CrTiHfN3 (I4mm), +6.75% shear strain between [110] and [001] by DFT-r2SCAN => D(E) averaged from about 0.2 eV below to about 0.2 eV above E_F 0.360 states/eV per atom, spin polarisation near the Fermi level 0.06 %, max. atomic spin moment m_s 2.695 μ_B
SnMoS4, sheet by RPBE => D(E) averaged from about 0.2 eV below to about 0.2 eV above E_F 0.377 states/eV per atom
tetragonal O₄PdTlY (I4mm), lattice fixed to that of YPdInO₄ by RPBE (remark: doubtful) => D(E) averaged from about 0.2 eV below to about 0.2 eV above E_F 0.082 states/eV per atom
monoclinic NbPtSe₄ (P2/m) by DFT-PBE => D(E) averaged from about 0.2 eV below to about 0.2 eV above E_F 0.610 states/eV per atom
hcp Nb (P6₃/mmc) by DFT-PBE => D(E) averaged from about 0.2 eV below to about 0.2 eV above E_F 1.399 states/eV per atom
monoclinic Ni₄Si₃Zn₃ (Pm) by DFT-r2SCAN => D(E) averaged from about 0.2 eV below to about 0.2 eV above E_F 0.247 states/eV per atom
orthorhombic Ge₆PbSi (Amm2), -0.8% strain applied along the [010] axis by GFN1-xTB (tight binding) (remark: doubtful: the k-mesh, or the interpolation on it, may be too coarse) => D(E) averaged from about 0.2 eV below to about 0.2 eV above E_F 0.064 states/eV per atom
hexagonal Al₂Sn (P6₂22) by DFT-r2SCAN => D(E) averaged from about 0.2 eV below to about 0.2 eV above E_F 0.449 states/eV per atom
PdAu (R-3m), +0.75% biaxial strain in the (10-10) plane by DFT-PBEsol => D(E) averaged from about 0.2 eV below to about 0.2 eV above E_F 0.651 states/eV per atom, mean carrier speed at the Fermi energy 5.173 10⁵ m/s, strain energy per atom 1.259 meV atom⁻¹, ⟨σ_∥⟩ (tension positive) 1.754 GPa
orthorhombic GeSiV (Fdd2), under uniaxial strain of +1.5% in the [100] direction, other dimensions fixed by SCAN => D(E) averaged from about 0.2 eV below to about 0.2 eV above E_F 0.579 states/eV per atom
V2MoRu (Fm-3m), at 3 GPa by LDA (VWN)+SOC => D(E) averaged from about 0.2 eV below to about 0.2 eV above E_F 0.550 states/eV per atom
W2MoC2Si (Amm2), +4.5% shear strain between [001] and [010] by DFT-PBE => D(E) averaged from about 0.2 eV below to about 0.2 eV above E_F 0.433 states/eV per atom, strain energy per atom 4.468 meV atom⁻¹, shear stress component 2.749 GPa